According to PW91, ZnMgSe2 (P-4m2) (remark: doubtful: it includes the strain energy of another functional's geometry) has an enthalpy of mixing ΔH_mix from the F-43m end members ZnSe and MgSe of 14.01 meV/atom.